Computed values

compound & symmetry & system & theory & remark & M_tot per cell [μ_B] & maximum local spin moment [μ_B] \\
\hline
copper indium fluoride CuInF4 & C2/m & titanium substituting for indium (Ti_In), 1-in-5 replacement & PBEsol & doubtful & 0.481 & 0.407 \\
tetragonal BaTiO3 & P4mm & neutral Ba vacancy, 30-atom cell & PBE & doubtful & 0.257 & 0.082 \\